r²SCAN+rVV10 gives TaCs3Se4 (Pnma) a phonon free energy at 50 K of 17 meV atom⁻¹, a phonon free energy at 100 K of 7 meV atom⁻¹, a phonon free energy at 200 K of -28 meV atom⁻¹, a phonon free energy at 298 K of -74 meV atom⁻¹, a phonon free energy at 600 K of -259 meV atom⁻¹ and a phonon free energy at 1000 K of -564 meV atom⁻¹.

r²SCAN gives molybdic oxide (P63/m) (remark: without LO-TO splitting) a maximum zone-center phonon frequency (no LO-TO splitting) of 1047 cm⁻¹. In the lab, MoO3 (Pnma) shows a highest zone-centre phonon of 996 cm⁻¹ (298 K, b_u Mo-O1 stretch, infrared spectroscopy).